DFT results

r²SCAN gives Cu2HfS3 (P2_1/m) a mean shortest distance from S to any other atom of 2.268 Å. r2SCAN+D3(BJ) predicts that Hf2TeS3Cl4 (Cm) has a mean shortest distance from S to any other atom of 2.169 Å and a mean shortest distance from Te to any other atom of 2.387 Å.